HSE run on YbGa2Al2 (I4/mmm, tetragonal), neutral aluminum antisite on the ytterbium site (Al_Yb), relative to the pure elements, supercell of 25 atoms (remark: doubtful: it includes the strain energy of another functional's geometry) finished: E_form = 2.8 eV
SevenNet-0 (machine-learned potential) run on InGa4NAs4 (Cm, monoclinic), neutral arsenic antisite on the gallium site (As_Ga) (site 4 of 4), relative to the pure elements, supercell of 30 atoms finished: E_form = 1.0 eV
r2SCAN+SOC run on Cd6S5Se (C2, monoclinic), neutral cadmium vacancy (V_Cd) (site 2 of 3), relative to the pure elements, supercell of 36 atoms (remark: doubtful: it includes the strain energy of another functional's geometry) finished: E_form = 4.5 eV
HSE run on Na2ScAgF6 (R3, rhombohedral), neutral sodium vacancy (V_Na) (site 2 of 2), relative to the pure elements, supercell of 30 atoms (remark: doubtful: it includes the strain energy of another functional's geometry) finished: E_form = 4.9 eV
r²SCAN run on Ca2Cu3ZnGe4 (P-4m2, tetragonal), neutral interstitial boron atom (B_i), relative to the pure elements, supercell of 30 atoms finished: E_form = 2.6 eV
DFT-LDA run on Au4AgCu2 (Pbam, orthorhombic), neutral gold vacancy (V_Au) (11-fold site), relative to the pure elements, supercell of 28 atoms (remark: doubtful: it includes the strain energy of another functional's geometry) finished: E_form = 1.9 eV
PET-OMAD-S (machine-learned potential) run on MgAu6Zn5 (C2/m, monoclinic), neutral interstitial nitrogen atom (N_i), relative to the pure elements, supercell of 24 atoms finished: E_form = 2.0 eV
LAK run on MgPbSSe (P2/m, monoclinic), neutral magnesium antisite on the lead site (Mg_Pb) (next to 2 S and 4 Se), relative to the pure elements, supercell of 32 atoms (remark: doubtful: it includes the strain energy of another functional's geometry) finished: E_form = -1.5 eV
HSE run on Ta3Nb5P8 (Amm2, orthorhombic), neutral tantalum antisite on the niobium site (Ta_Nb) (site 2 of 4), relative to the pure elements, supercell of 32 atoms finished: E_form = 0.2 eV
PET-MAD-S 1.6 (machine-learned potential) run on TaNbCN (P6_3mc, hexagonal), neutral nitrogen vacancy (V_N), relative to the pure elements, supercell of 32 atoms finished: E_form = 2.7 eV
GAM run on Hf2Pt2AlSb (Fdd2), neutral Sb-on-Al antisite, 24-atom cell, from the pure elements finished: E_form = 1.3 eV
r2SCAN+SOC run on CaPt4Au8 (C2/m, monoclinic), neutral gold vacancy (V_Au) (next to 5 Au, 1 Ca and 4 Pt), relative to the pure elements, supercell of 26 atoms (remark: doubtful: it includes the strain energy of another functional's geometry) finished: E_form = 0.7 eV
DFT-LDA run on YFeGe2 (R-3m), neutral Y vacancy, 32-atom cell, from the pure elements (remark: not the ground state; doubtful: it includes the strain energy of another functional's geometry) finished: E_form = 4.2 eV
r2SCAN+rVV10 run on CsBi2Br7 (P-1, triclinic), neutral interstitial bromine (Br_i), relative to the pure elements, supercell of 40 atoms (remark: doubtful: it includes the strain energy of another functional's geometry) finished: E_form = 0.5 eV
AM05 run on Ti3SiO8 (P2/m), neutral Ti vacancy (site 1 of 2), 48-atom cell, from the pure elements (remark: doubtful: it includes the strain energy of another functional's geometry) finished: E_form = 14.3 eV
r²SCAN run on TiAuAl2 (P4/mmm), neutral Ti vacancy, 32-atom cell, from the pure elements finished: E_form = 1.9 eV